Pt3Rh (space group #221) (on the lattice of Mn3Rh) was studied in DFT-PBEsol, where its density of states within about 0.2 eV of the Fermi level equals 1.135 states/eV per atom and its mean Fermi velocity equals 5.393 10⁵ m/s.
ZrTiCu (space group #123) was studied in r2SCAN-L, where its density of states within about 0.2 eV of the Fermi level equals 0.617 states/eV per atom.
Al2Sn2Se3S (space group Fmm2) (-4.5% uniaxial strain along [010], other dimensions held) was studied in LAK, where its density of states within about 0.2 eV of the Fermi level equals 0.224 states/eV per atom.
PdAgZn2 (space group Fm-3m) was studied in HISS, where its density of states within about 0.2 eV of the Fermi level equals 0.249 states/eV per atom, its mean Fermi velocity equals 14.22 10⁵ m/s, its shear modulus (Hill average) equals 33.34 GPa, its Young's modulus (Hill average) equals 91.66 GPa, its elastic constant C11 equals 134.5 GPa and its elastic constant C12 equals 115.5 GPa.